Compound  Symmetry  System  Method  Remark  Substitution energy [eV]
CaZnSn  F-43m  Ga_Sn defect, 1 in every 8 substituted  PBEsol  -  0.73
3R-CuInO2  -  W_Cu defect, 1 in every 7 substituted  r2SCAN  -  3.02
Pb2Bi2S3Po2  P-3m1  Se substituting for Po, 1 in 8  r2SCAN+rVV10  -  -0.45
Mg9InSn2  P4/mmm  Pb_In defect, 1 in every 4 substituted  PBEsol  -  0.06
SnSi2Ge3  P-4m2  Bi_Ge defect (site 2 of 4), 1 in every 12 substituted  r2SCAN+SOC  -  1.60
NbW3Se6Te2  P3m1  As_Te defect (site 1 of 2), 1 in every 6 substituted  r2SCAN+rVV10  -  0.62
EuI2  P2_1/c  S_I defect (4-fold site), 1 in every 16 substituted  PBEsol  -  0.02
InAl2N2P  Cm  O substituting for N (site 3 of 4), 1 in 12  LDA  doubtful: it includes the strain energy of another functional's geometry  -1.28
GeS2  Fdd2  Fe_Ge defect (site 1 of 2), 1 in every 12 substituted  MACE-MPA-0 (machine-learned potential)  -  1.09
KCd4As3  R-3m  S_As defect (8-fold site), 1 in every 12 substituted  PBEsol  -  -0.29
Nb3In  Pm-3n  Mn substituting for In, 1 in 8  HSE06  doubtful: a missing or small moment may come from starting with too little spin, or none  1.98
Mg2Pb5S5Se2  Cm  Te_S defect (site 5 of 5), 1 in every 15 substituted  TM  doubtful: it includes the strain energy of another functional's geometry  0.91
MoWS2Te2  P-6m2  Cr substituting for Mo, 1 in 4  r2SCAN  doubtful: it includes the strain energy of another functional's geometry  0.91
4Hc-TaSe2  P63mc  Sn substituting for Se (site 1 of 4), 1 in 24  rVV10  -  2.02
CdAs2  I4_122  Cr_Cd defect, 1 in every 16 substituted  PBEsol  -  1.54
Al3NPAs  P1  Si_P defect (site 2 of 2), 1 in every 8 substituted  PBEsol  doubtful: it includes the strain energy of another functional's geometry  2.07
SnGe2Si3N8  R-3m  O substituting for N (next to 1 Ge and 3 Si), 1 in 16  BLYP+D3(BJ)  doubtful: it includes the strain energy of another functional's geometry  -1.39
ordered ZnS0.5Se0.5  Pm  Cl_S defect (site 1 of 3), 1 in every 6 substituted  HSE06  -  1.94
Cd5Zn2Se7  R3m  Te_Se defect (site 3 of 7), 1 in every 21 substituted  PET-OMat-S+D3(BJ) (machine-learned potential)  -  0.33
NaScP2S6  Fdd2  Hf_Sc defect, 1 in every 4 substituted  PBEsol  -  1.79
MgTiNi2Sb2  I-42d  Co_Ni defect, 1 in every 8 substituted  PET-OMat-S (machine-learned potential)  -  0.20
Rb2PoBr6  Fm-3m  Sb substituting for Po, 1 in 4  PBEsol  -  0.09
V2MoSe6  P-1  Ta_Mo defect, 1 in every 4 substituted  rVV10  -  -0.67
Cu3Au-type TaIr3  -  Ag_Ir defect, 1 in every 24 substituted  PBEsol  -  2.02
NbRh2Pt  P4/mmm  V substituting for Nb, 1 in 8  PET-OMAD-S (machine-learned potential)  -  0.77
Ni2As  Fm-3m  Ag_Ni defect, 1 in every 16 substituted  mBEEF  doubtful: it includes the strain energy of another functional's geometry  1.43
TaNi6Zn  P4/mmm  W_Ta defect, 1 in every 4 substituted  r2SCAN  -  1.03
Al2C  P-3m1  Sn_Al defect, 1 in every 18 substituted  LDA  doubtful: it includes the strain energy of another functional's geometry  1.50
NbRu2Al  Fm-3m  Pd_Al defect, 1 in every 8 substituted  r2SCAN+rVV10  -  3.17
Co3Si7  Im-3m  Ga substituting for Si (4-fold site), 1 in 28  vdW-DF-cx  doubtful: it includes the strain energy of another functional's geometry  -0.07
Mg2Cu3Zn  P6_3/mmc  Li_Zn defect, 1 in every 6 substituted  HSE06  -  0.39
Nb2C  P-3m1  Sb substituting for Nb, 1 in 18  PET-MAD-S 1.6 (machine-learned potential)  -  3.53